Simulation summary

orthorhombic Li2Tl2GeTe4 in Fmm2 by r²SCAN+rVV10 → shear modulus 13 GPa, Young's modulus 33 GPa
B3 BeSe by Boltzmann equation in r²SCAN → ratio of the best direction's lattice thermal conductivity to the worst's at 300 K by the Boltzmann equation in r2SCAN 1.00, lattice thermal conductivity in its worst direction at 300 K by the Boltzmann equation in r2SCAN 100.24 W/(m K), mean width of the phonons, as a share of their frequency, in r2SCAN at 300 K 0.2 %, mean lattice thermal conductivity at 300 K by the Boltzmann equation in r2SCAN 100.24 W/(m K)
ScSbTe3 in R3m by an independent-particle absorption spectrum (r²SCAN, shifted to HSE06's gap) → calculated height of the onset of absorption above the band gap 0.35 eV, birefringence at 589 nm 0.090, refractive index at 589 nm 4.63
tetragonal Pd5Ag2Sb (palladium silver antimonide) in I4/mmm, (114) slab by DFT (r2SCAN) → work function 4.77 eV
orthorhombic intermetallic Ni3Zn5 in Cmmm by DFT (r2SCAN) → shear modulus 39 GPa, Young's modulus 108 GPa
Th2NiSi3 in P-6m2 by DFT (r2SCAN) → formation energy -0.81 eV/atom
Mn2FeTaO6 in R3 by DFT (r2SCAN) → largest atomic moment 4.07 μB, magnetisation 0.00 T, lead of parallel spins over the best other order -134 meV per magnetic atom
tetragonal ordered Mg0.25Zn0.75Se in I-42m by r²SCANh → electronic permittivity 5.49, lowest optical vibration at Γ 75 cm⁻¹, highest vibration at Γ, with the longitudinal shift 318 cm⁻¹
Y6C2N in C2/m by r²SCAN+rVV10 → bulk modulus 71 GPa
orthorhombic intermetallic Na3Ag in Pmmn by DFT (r2SCAN) → density 2.75 g/cm³, energy above competing phases 72 meV/atom, cohesive energy 1.48 eV/atom, states at Fermi level 0.34 per eV per atom
rhombohedral La2MgMnO6 (lanthanum magnesium manganese oxide) in R-3, (11-20) slab by r²SCAN+U → surface energy 1.34 J/m2
orthorhombic LaNiSi2 (lanthanum nickel silicide) in Cmcm by r²SCAN, from the Fermi surface → mean plasma frequency 4.29 eV
beta-Ga2O3 in C2/m by an optimally tuned hybrid (PBE-based, with a spin-orbit correction) → calculated excess of the least direct gap over the band gap, by the optimally tuned hybrid 0.00 eV
orthorhombic YScSe3 (yttrium scandium selenide) in Cmcm by phonons at Γ and the response to a field (r²SCAN+rVV10) → static permittivity, as AMSET was given it 21.0, polar phonon's effective energy 30 meV
chalcopyrite BeSiAs2 by DFT (r2SCAN) → volume 18.9 Å³/atom
orthorhombic ordered Sc0.25Al0.75N in Amm2 by DD-RSH-CAM → calculated excess of the least direct gap over the band gap by DD-RSH-CAM 0.21 eV